Ca2GeSiN4 (space group I-4), aluminum at the silicon position
functional: r2SCAN with HSE06 band edges
(-/0) CTL above the VBM: 0.84 eV
(-/0) CTL below the CBM: 4.16 eV

SrTiN2 (space group P4/nmm), strontium-site vacancy
functional: r2SCAN with HSE06 band edges
remark: further charges may be stable
(2-/+) CTL above the VBM: 0.23 eV
(2-/+) CTL below the CBM: 1.73 eV